First-principles data

| formula | symmetry | method | remark | result |
|---|---|---|---|---|
| ZrMo3B4 | Pmm2 | optB86b-vdW | doubtful: it includes the strain energy of another functional's geometry | formation enthalpy -0.59 eV/atom |
| trigonal SrPb2S3 | No. 164 | AM05 | - | effective mass of electrons 0.24 mₑ |